## Sn₂CuAg₈ (space group C2/m)
HSEsol results
mean density of states in a window of roughly ±0.4 eV centred on EF: 0.234 states/eV per atom

## Ru₂SnPbO₆ (space group R3)
PBEsol results
remark: doubtful: it relaxed to a cell whose proportions differ from the given one's by over 8%
mean density of states in a window of roughly ±0.4 eV centred on EF: 0.685 states/eV per atom
spin polarisation near the Fermi level: -4.60 %
largest atomic spin magnetic moment: 0.118 Bohr magnetons

## Y2Ir4RhB4 (space group Fmmm), C substituting for B, 8.33% C
HSE06 results
remark: doubtful: the average over energy may be far from the value at the Fermi level itself, and can even change the other way
mean density of states in a window of roughly ±0.4 eV centred on EF: 0.232 states/eV per atom

## CrIn2Se4 (space group Imma), neutral In-on-Se antisite (next to 2 Cr and 2 In), 28-atom cell
r2SCAN results
mean density of states in a window of roughly ±0.4 eV centred on EF: 0.269 states/eV per atom
spin polarisation near the Fermi level: 24.23 %
total spin moment per cell: 14.65 Bohr magnetons
largest atomic spin magnetic moment: 3.523 Bohr magnetons

## Sn₃ZnAu₃ (space group R3̄)
HSE06 results
mean density of states in a window of roughly ±0.4 eV centred on EF: 0.332 states/eV per atom

## Ni₆TaHf (space group P6̄m2)
r²SCAN-L results
mean density of states in a window of roughly ±0.4 eV centred on EF: 0.460 states/eV per atom

## Ni3Sn-type InNi₃, point defect Ag_In, 1 in 6
HSE06 results
remark: doubtful: the cells may be in different spin or electronic states, so their differences needn't come from the stated change
mean density of states in a window of roughly ±0.4 eV centred on EF: 0.308 states/eV per atom
spin polarisation near the Fermi level: -24.17 %
total spin moment per cell: 12.33 Bohr magnetons
largest atomic spin magnetic moment: 0.825 Bohr magnetons

## Zn₈MoTa₃ (space group P3m1), neutral point defect v_Zn (site 3 of 4), 36-atom cell
r2SCAN results
mean density of states in a window of roughly ±0.4 eV centred on EF: 0.436 states/eV per atom

## Sc4BiSe3 (space group Pmmm), neutral Se vacancy (site 1 of 2), 32-atom cell
r²SCAN+SOC results
mean density of states in a window of roughly ±0.4 eV centred on EF: 0.607 states/eV per atom

## ordered ZrIn₀.₅Al₀.₅ (space group I4̄m2), point defect Cd_In, 11.1% Cd
PBEsol results
mean density of states in a window of roughly ±0.4 eV centred on EF: 0.668 states/eV per atom

## Ti₂LaBaO₅ (space group P4/mmm), point defect Ca_Ba, 1 in 4
r2SCAN results
mean density of states in a window of roughly ±0.4 eV centred on EF: 0.349 states/eV per atom

## OsSi (space group Pm3̄m), neutral point defect v_Os, 32-atom cell
r2SCAN results
mean density of states in a window of roughly ±0.4 eV centred on EF: 0.223 states/eV per atom

## ZrTi5C6 (space group P-3m1), N substituting for C (site 1 of 3), 1 in 24
r²SCAN+rVV10 results
mean density of states in a window of roughly ±0.4 eV centred on EF: 0.145 states/eV per atom

## Nb₃S₄ (space group P6₃/m)
r²SCAN+D3(BJ)-ATM results
mean density of states in a window of roughly ±0.4 eV centred on EF: 0.406 states/eV per atom

## ordered Ta₀.₂₅Nb₀.₇₅Mo (space group Pmmm), neutral point defect v_Mo (next to 4 Nb and 4 Ta), 32-atom cell
HSE06 results
mean density of states in a window of roughly ±0.4 eV centred on EF: 0.658 states/eV per atom

## ZrS (space group P4/nmm), point defect Cl_S, 1 in 16
PBEsol results
mean density of states in a window of roughly ±0.4 eV centred on EF: 0.584 states/eV per atom

## hexagonal Mn₃Ge (space group P6₃/mmc), point defect Sc_Mn, 1 in 18
r²SCAN+rVV10 results
mean density of states in a window of roughly ±0.4 eV centred on EF: 0.698 states/eV per atom
spin polarisation near the Fermi level: -31.91 %
total spin moment per cell: 58.66 Bohr magnetons
largest atomic spin magnetic moment: 3.650 Bohr magnetons

## Cu₆Pt₅PdNi₂Co₂ (space group P1)
r2SCAN results
mean density of states in a window of roughly ±0.4 eV centred on EF: 0.755 states/eV per atom
spin polarisation near the Fermi level: -38.61 %
largest atomic spin magnetic moment: 2.114 Bohr magnetons
E_mix (ref. Co₂Ni₃Pt₅Cu₆ and Co₂Pd₃Pt₅Cu₆, both P1): 14.75 meV/atom

## Pd₂RuTa (space group P4/mmm)
r²SCAN+SOC results
mean density of states in a window of roughly ±0.4 eV centred on EF: 0.637 states/eV per atom

## ordered Y₂Sn₀.₅Si₀.₅S (space group I4̄m2)
r²SCAN+D3(BJ) results
mean density of states in a window of roughly ±0.4 eV centred on EF: 0.219 states/eV per atom
E_mix (ref. Y₂SiS and Y₂SnS, both I41/amd): 18.31 meV/atom

## ordered AlAs₀.₅Sb₀.₅ (space group Cm), point defect Ge_Sb (site 2 of 3), 1 in 8
HISS results
mean density of states in a window of roughly ±0.4 eV centred on EF: 0.238 states/eV per atom

## Zr3NiO (space group Cmcm)
HSE06 results
mean density of states in a window of roughly ±0.4 eV centred on EF: 0.475 states/eV per atom

## Hf5Zn3 (space group P4/mmm), neutral Zn vacancy (8-fold site), 32-atom cell
r²SCAN+SOC results
mean density of states in a window of roughly ±0.4 eV centred on EF: 0.613 states/eV per atom

## Mo₄W₃Ta₄ (space group C2/m), neutral point defect Ta_Mo (next to 3 Mo, 2 Ta and 3 W), 44-atom cell
PBEsol results
mean density of states in a window of roughly ±0.4 eV centred on EF: 0.550 states/eV per atom